Calculated properties

| Crystal | Space group | Case | Functional | Remark | Surface energy [J/m²] |
|---|---|---|---|---|---|
| Ag8In3 | C2/m | (110) surface, 3.7 Å film | HSE06 hybrid DFT | doubtful: it includes the strain energy of another functional's geometry | 0.82 |